(010) monoclinic La₂AgF₈ surface (C2/m, No. 12), 11.3 Å film / GGA-PBEsol / work function 6.2 eV
monoclinic GeBiTe₃ (P2₁/m, No. 11), sheet, 1 layer / r2SCAN+rVV10 / work function 5.1 eV
(100) tetragonal BaMgAg₂In surface (I-4m2, No. 119), 6.8 Å film / GGA-PBEsol / work function 3.3 eV
(10-10) trigonal VMoP₂ surface (P-3m1, No. 164), 10.9 Å film / MS1 / work function 4.8 eV
BaAuGa₂, (001) film, about 14 Å thick (on the ordered crystal's own axes), with Cd for the outermost Ga / GGA-PBEsol / work function 3.5 eV
(100) monoclinic Fe₁₀Si surface (C2/m, No. 12), 14.9 Å film / HSE / work function 3.8 eV
MgGa (P-6m2), (11-20) surface, 6.3 Å film / GGA-PBEsol / work function 3.5 eV
(100) monoclinic Ba₅Mg surface (C2/m, No. 12), 20.5 Å film / GGA-PBEsol / work function 2.5 eV
(110) tetragonal TaNb₂Mo₃ surface (P4/mmm, No. 123), 6.8 Å film / HSE / work function 4.7 eV
(100) tetragonal CaCuAl surface (I4/mmm, No. 139), 6.5 Å film / optB88-vdW (remark: doubtful) / work function 3.5 eV
Ca₄Sn₂N, (001) film, about 7 Å thick (on the ordered crystal's own axes), with Sr for the outermost Ca / GGA-PBEsol / work function 2.8 eV
Fe6SiGe2 (P-62m), (10-10) surface, 5.6 Å film / HSEsol / work function 4.7 eV